DFT results

PBEsol on HSE06 geometries run on wurtzite AlN, C–Ge complex (C_N–Ge_Al), charge -1, spin 1/2, about Cs symmetry, nucleus: N with 3 Al at 1.86 to 1.87 Å and 1 Ge at 2.05 Å, 2.05 Å from the atom with the most spin (remark: this charge is never the stable one) finished: isotropic hyperfine parameter A_iso of ¹⁴N = 59.5 MHz, nitrogen-14 anisotropic hyperfine parameter (A∥ − a)/2 = 4.38 MHz, ¹⁴N nuclear quadrupole coupling constant = 1.36 MHz, net unpaired spin inside the atomic Voronoi polyhedron = 0.110 electrons
DD-PBE0 on HSE06 geometries run on BN (F-43m), Mg on B's site next to Mg on B's site, charge -1, spin 1/2, about C2v symmetry, nucleus: N with 3 B at 1.51 to 1.53 Å and 1 Mg at 1.84 Å, 2.75 Å from the atom with the most spin, mean of 2 alike finished: isotropic hyperfine parameter A_iso of ¹⁴N = 5.10 MHz, nitrogen-14 anisotropic hyperfine parameter (A∥ − a)/2 = 5.69 MHz, ¹⁴N nuclear quadrupole coupling constant = -2.60 MHz, net unpaired spin inside the atomic Voronoi polyhedron = 0.092 electrons
DD-PBE0 on HSE06 geometries run on beta-Si3N4, Nb replacing Si, charge 0, spin 1/2, about Cs symmetry, nucleus: N with 2 Si at 1.71 Å and 1 Nb at 2.02 Å, 2.02 Å from the atom with the most spin finished: isotropic hyperfine parameter A_iso of ¹⁴N = -1.43 MHz, nitrogen-14 anisotropic hyperfine parameter (A∥ − a)/2 = 2.59 MHz, ¹⁴N nuclear quadrupole coupling constant = -1.66 MHz, net unpaired spin inside the atomic Voronoi polyhedron = 0.057 electrons
DD-PBE0 on HSE06 geometries run on wurtzite GaN (P63mc), Ge on Ga's site next to Li on Ga's site, charge 0, spin 1/2, about Cs symmetry, nucleus: N with 4 Ga at 1.94 to 1.96 Å, 2.99 Å from the atom with the most spin, mean of 2 alike finished: isotropic hyperfine parameter A_iso of ¹⁴N = 3.78 MHz, nitrogen-14 anisotropic hyperfine parameter (A∥ − a)/2 = 2.65 MHz, ¹⁴N nuclear quadrupole coupling constant = 0.23 MHz, net unpaired spin inside the atomic Voronoi polyhedron = 0.047 electrons